Crystal  Case  Functional  Remark  +2/+1 transition energy with respect to the valence-band top of monoclinic HfO2 [eV]  +1/0 transition energy with respect to the valence-band top of monoclinic HfO2 [eV]  0/-1 transition energy with respect to the valence-band top of monoclinic HfO2 [eV]  -1/-2 transition energy with respect to the valence-band top of monoclinic HfO2 [eV]
an O vacancy with added 2 H near the interface of monoclinic HfO2(001) on amorphous SiO2  5.9 Å into the monoclinic HfO2 from interface 1  r2SCAN meta-GGA  one site in one model; a metastable level in HSE06; its depth differs with its charge; the same calculation in HSE06 missed its lab check  4.31  2.28  4.57  4.43